DFT results

r2SCAN+rVV10//rev-vdW-DF2 run on *W(C₂H₄) → *W + *C₂H₄ on W(110) (remark: the same calculation in rev-vdW-DF2 missed its lab check) finished: activation energy (E_a) relative to the adsorbed reactant state = 0.44 eV
DD-PBE0 on r2SCAN+rVV10 geometries run on Sr₄Ti₃O₁₀ in the Ruddlesden-Popper structure, (001) film at +1% biaxial strain, space group Fmm2 (remark: not checked against measurements) finished: computed VBM–CBM gap = 3.49 eV
r2SCAN+rVV10//rev-vdW-DF2 run on SiCl₃ transfer from adsorbed cyclo[C(CH₂CH₃)(SiCl₃)CHCHCHCH] to the Ru/Si-terminated (110) surface of CsCl-type RuSi to leave adsorbed EtCp (remark: the same calculation in rev-vdW-DF2 missed its lab check; a much lower path may exist) finished: activation energy (E_a) relative to the adsorbed reactant state = 1.46 eV, apparent activation energy relative to the gas-phase reactant = 0.38 eV
r²SCAN run on amorphous In-Ga-Zn oxide (In:Ga:Zn = 5:1:6), In atom (bonded to 5 O at 2.09 to 2.54 Å), defect-free, quenched sample 1 (remark: such values missed their lab check, which had only other elements; a learned potential made the glass) finished: ¹¹⁵In NQCC (C_Q) = 280 MHz, asymmetry parameter η of the electric field gradient tensor = 0.73
r²SCAN run on AlN (wurtzite), B content 16.7% and Lu content 16.7% of cation sites, stress-free, one quasi-random Al32B8Lu8N48 cell, single domain (remark: not checked against measurements) finished: e33 = 1.63 C/m², e31 = -0.60 C/m², e15 = -0.21 C/m², effective e31 of a clamped film = -1.29 C/m²
r2SCAN+rVV10 run on GaN (wurtzite), Mg content 8.33% and Nb content 4.17% of cation sites, stress-free, one quasi-random Ga42Mg4Nb2N48 cell finished: CN_eff(Ga) = 4.0, mean bond distance of Ga to its bonded neighbours = 1.946 angstrom, CN_eff(Mg) = 4.0, mean bond distance of Mg to its bonded neighbours = 2.043 angstrom, CN_eff(Nb) = 3.9, mean bond distance of Nb to its bonded neighbours = 1.945 angstrom
rev-vdW-DF2 run on CH₃NH adsorbed on the Al/Rh-terminated RhAl(110) surface (remark: this method missed its lab check) finished: formation energy referenced to gas-phase CH₄, NH₃ and H₂ = 0.40 eV
LAK on r2SCAN geometries run on InGaZnO₄ with an amorphous structure, Ga atom (bonded to 5 O; 3.99 Å from the defect) at an O vacancy holding one H (charge -1; as H on metal; the missing O was bonded to 1 In, 1 Ga and 1 Zn; nearest metals In at 1.8 Å, Zn at 1.9 Å, Ga at 2.1 Å, In at 2.7 Å and In at 3.5 Å) (remark: such values missed their lab check; a learned potential made the glass; it may ionize in a larger cell; metals trap two of the electrons, and in HSE06 such forms are almost never as stable as charge +1) finished: ⁷¹Ga quadrupole coupling constant (C_Q) = -25.9 MHz
r2SCAN+rVV10 run on bare beta-Ga₂O₃(010), ligand transfer O* + NbF5 → O-NbF4* + F*, which hands F to a top Ga atom (originally bonded to 3 O), 1.37 nm² cell (remark: a ligand has nearly transferred in the adsorbed state; the saddle may be that of another motion; the surface is metastable, as it has a lower form) finished: ZPVE correction to the activation barrier from the adsorbed state = 0.00 eV
r²SCAN run on amorphous indium-gallium oxide (1:1 In:Ga), In atom (bonded to 6 O at 2.08 to 2.23 Å), defect-free, quenched sample 1 (remark: such values missed their lab check, which had only other elements; a learned potential made the glass) finished: ¹¹⁵In NQCC (C_Q) = -109 MHz, asymmetry parameter η of the electric field gradient tensor = 0.12
r2SCAN+rVV10 run on a shorted capacitor of wurtzite AlN (0001) between O-ended IrO2(100) electrodes, 8 cation planes thick, rutile IrO2 strained to fit the film, single domain, at the interface that the polarization points away from (remark: not checked against measurements; an electrode reconstructed; an interface reacted) finished: areal density of N-N bonds = 2.4 per nm², shortest length of N-N bonds = 1.37 Å, mean length of N-N bonds = 1.39 Å
rev-vdW-DF2 run on C–H scission step C5H5(a) → cyclo[CCHCHCHCH](a) + H(a) on the CoAl(110) slab with Al/Co termination (remark: this method missed its lab check) finished: activation energy (E_a) relative to the adsorbed reactant state = 0.78 eV